## Ca2Si5N8 (P21)
r²SCAN results
formation energy per atom: -1.4 eV/atom

## Ni₉GaSi₂ (No. 123)
r²SCAN results
formation energy per atom: -0.4 eV/atom

## Rb₃NaPd₂As₂ (No. 6)
r2SCAN+rVV10 results
formation energy per atom: -0.4 eV/atom

## Ce₂CdN₂Te₂ (No. 137)
r²SCAN results
formation energy per atom: -1.4 eV/atom

## C₇H₉N₃O (No. 14)
r2SCAN+rVV10 results
formation energy per atom: -0.2 eV/atom

## Ti₆ZnTe₂ (No. 189)
r²SCAN results
formation energy per atom: -0.4 eV/atom

## TbMn₂O₅ (No. 55)
r2SCAN+U results
formation energy per atom: -2.7 eV/atom

## Zr₄Cu (No. 87)
r²SCAN results
formation energy per atom: 0.0 eV/atom

## CaNi₂In₂ (No. 12)
r²SCAN results
formation energy per atom: -0.3 eV/atom

## Y₃IrAl₃Sn₂ (No. 189)
r²SCAN results
formation energy per atom: -0.9 eV/atom

## Na₂InPaTe₄ (No. 10)
r2SCAN+rVV10 results
formation energy per atom: -0.9 eV/atom

## Li4FeVTe2O12 (P1)
r2SCAN+U results
formation energy per atom: -1.8 eV/atom